Simulation summary

* Pb3CdSeTe3 (Pmmm): PBEsol (remark: doubtful) Voigt–Reuss–Hill shear modulus 23.59 GPa, Hill Young's modulus EH 60.95 GPa, VRH Poisson's ratio 0.292, vL (polycrystal) 3.143 km s⁻¹, vt (polycrystal) 1.704 km s⁻¹, θD^el 181.1 K